DFT results

| formula | case | method | remark | coverage-induced change in adsorption energy from the clean surface (positive if weaker) [eV] |
|---|---|---|---|---|
| TaF5 adsorbed on Si-terminated TaSi2(10-12) precovered with 6.5 CH3 per nm² | 1.53 nm² cell | r²SCAN+rVV10//rev-vdW-DF2 | the same calculation in rev-vdW-DF2 missed its lab check on clean surfaces; the surface itself rearranges; it binds differently on the clean surface | 0.26 |
| Co(acac)2 adsorbed on Si-terminated CoSi2(111) precovered with 4.0 CH3 per nm² | 1.49 nm² cell, acac: acetylacetonate | rev-vdW-DF2 | this method missed its lab check on clean surfaces; the surface itself rearranges; it binds differently on the clean surface | 0.40 |
| Cu(P(CH3)3)Cp adsorbed on Al-terminated θ-CuAl2(001) precovered with 6.0 C2H5 per nm² | 1.83 nm² cell | rev-vdW-DF2 | this method missed its lab check on clean surfaces; the search may have missed a lower arrangement of the layer; it binds differently on the clean surface | 1.19 |
| IrF6 on CO-precovered Ir(111) (5.8 CO/nm²) | 1.03 nm² cell | RPBE//rev-vdW-DF2 | the same calculation in rev-vdW-DF2 missed its lab check on clean surfaces; it binds differently on the clean surface | 0.97 |